Calculated properties

rev-vdW-DF2 run on (101)-oriented alpha-cristobalite SiO2 with 4.9 Q3 Si-OH surface sites per nm², band of the antisymmetric Si-O stretch of O bonded to two Si (one mode per cell) at the reacting site before the step O-SiMe3* + Sn(NMe2)4 → O-Sn(NMe2)3* + SiMe3(NMe2) (earlier: SiMe3(NMe2) binds at O-H and loses NMe2 as HNMe2), 1.6 nm² surface cell (remark: not checked against measurements) finished: absolute IR intensity A per cell (E-field perpendicular to the surface) = 350 km/mol
rev-vdW-DF2 run on H-terminated Si(110) (apart from the reaction site), band of the antisymmetric Ge-H stretch of GeH3 bonded to Ge (2 modes per cell) at the reacting site after the step GeH4(g) → GeH3* + H* (at two bonded surface atoms (bare Ge and bare Ge)), 1.3 nm² surface cell (remark: not checked against measurements; the product may have lower forms) finished: absolute IR intensity A per cell (E-field perpendicular to the surface) = 0.2 km/mol
PBEsol run on amorphous InGaZnO4 with 6.9 OH per nm², band of the O-H stretch of hydrogen-bonded OH bonded to Ga and In (one mode per cell) at the reacting site after the step O-H* + O-AlCl2* → (O)2AlCl* + HCl (earlier: AlCl3 monomer binds at O-H and loses Cl as HCl), 1.2 nm² cell (remark: not checked against measurements; one small patch, and a learned potential made the glass; other bonds also changed, which the equation doesn't show; the product may have lower forms; rough, from few k-points) finished: infrared intensity per cell, sum of the two in-plane polarizations = 4300 km/mol
rev-vdW-DF2 run on β-Si3N4(0001) with 6.0 NH2/nm² and 6.0 NH/nm², band of the rock of NH2 bonded to Hf and Si (mixed with the Si-N stretch of NH2 bonded to Hf and Si; one mode per cell) at the reacting site before the step N-HfCl(NH2)2* + NH3 → N-Hf(NH2)3* + HCl (earlier: HfCl4 binds at N-H and loses Cl as HCl, then NH3 replaces the grafted group's Cl with NH2, releasing HCl (twice)), 1.5 nm² surface cell (remark: not checked against measurements; less sure, as it couples to atoms that were held) finished: absolute IR intensity A per cell (E-field perpendicular to the surface) = 0.0 km/mol
PBEsol run on hydroxylated monoclinic HfO2(-111), with 2.3 terminal OH and 2.3 bridging OH per nm², band of the O-H stretch of OH bonded to Hf (one mode per cell) at the reacting site before the step O-H* + GaEt3 → O-GaEt2* + C2H6, 1.3 nm² cell (remark: not checked against measurements; rough, from few k-points) finished: infrared intensity per cell, sum of the two in-plane polarizations = 9.7 km/mol